Calculated properties

At the GGA-PBE level, strontium monosilicide (SrSi) in Cmcm, no. 63 shows a density of electronic states g(E) within roughly 0.2 eV on either side of the Fermi level of 0.369 states/eV per atom.
At the GGA-PBEsol level, NbC in P63/mmc shows a density of electronic states g(E) within roughly 0.2 eV on either side of the Fermi level of 0.231 states/eV per atom.